According to PET-OMat-S+D3(BJ) (machine-learned potential), K6BiSbS8 (Cm) has a heat of formation of -0.95 eV per atom.
At the DFT (LDA) level, rhombohedral K2Sn2O3 shows a heat of formation of -1.68 eV per atom.